DFT results

A-type Y2O3 [P-3m1] by GW (G₀W₀@HSE06) => theoretical band-gap energy 6.45 eV; vs experiment: Y2O3 (Ia-3): band gap 5.6 eV (approximate value)
Ca2Rh2SiGeN2 [P4mm], 1 + 1 superlattice by HLE17 => theoretical band-gap energy 0.00 eV
bcc Au by PBEsol => density of states within about 0.4 eV of the Fermi energy 0.281 states/eV per atom
PbSnTi6 [#200], 1/1 SL by HSE06 => density of states within about 0.4 eV of the Fermi energy 1.183 states/eV per atom
M-type LuO4Ta [#15] by PBEsol => average electron effective mass 1.52 m0
LaPPd2Sb [#129] by r²SCAN+SOC (remark: doubtful: it includes the strain energy of another functional's geometry) => formation enthalpy -1.04 eV/atom
FeHf4Ir2Mn [#129], 2/2 SL by SevenNet-0 (machine-learned potential) => bulk modulus B0 172 GPa
CGaY3 [#221] by PET-MAD-S 1.6 (machine-learned potential) => formation enthalpy -0.65 eV/atom
At2Sn, free-standing 2D crystal by LDA+SOC (remark: doubtful: it includes the strain energy of another functional's geometry) => formation enthalpy -0.18 eV/atom
Zr2CoNiGe2 [Pmc21], 1 + 1 superlattice by HSE06 => formation enthalpy -0.71 eV/atom
SSeTa [#8] by optB88-vdW => density of states within about 0.4 eV of the Fermi energy 0.483 states/eV per atom
BaGa3Si [#107] by BEEF-vdW (remark: doubtful: it includes the strain energy of another functional's geometry) => formation enthalpy -0.35 eV/atom
MnNiZr8 [#12], 1/1 SL by LDA (remark: doubtful: it includes the strain energy of another functional's geometry) => formation enthalpy -0.03 eV/atom
NbS [#187] by WC => density of states within about 0.4 eV of the Fermi energy 0.610 states/eV per atom
InLiPd4 [#216] by r2SCAN => formation enthalpy -0.30 eV/atom
ordered ScHf2As0.5P0.5 [#12], 2/2 SL by PBEsol => formation enthalpy -0.74 eV/atom
AlAuCuSc4Zn [#160], 1/1 SL by r2SCAN => density of states within about 0.4 eV of the Fermi energy 0.706 states/eV per atom
Rb2ZrI6 [Fm-3m] by HSE06 (remark: doubtful) => harmonic mean of the directional hole effective masses 0.926 m0
CNZr6 [#149] by r2SCAN => formation enthalpy -0.78 eV/atom
AuPt2Zn [#123] by PBEsol => density of states within about 0.4 eV of the Fermi energy 0.671 states/eV per atom, polycrystalline shear modulus in the Voigt-Reuss-Hill approximation 60.79 GPa, E_VRH 166.7 GPa, stiffness matrix element C11 263.7 GPa, stiffness matrix element C12 191.0 GPa, stiffness matrix element C13 190.2 GPa
N2ScY [#123], 1/1 SL by GW (G₀W₀@HSE06) => theoretical band-gap energy 1.06 eV
AgAuF2O4Sr4 [#12] by PBEsol => Debye temperature ΘD from the average sound velocity 197.2 K
LaPdGaN [P4/nmm] by BEEF-vdW => mean atomic volume 18.2 Å3/atom
YZn2Al2 [P4/nmm] by PET-MAD-S 1.6 (machine-learned potential) => bulk modulus B0 82 GPa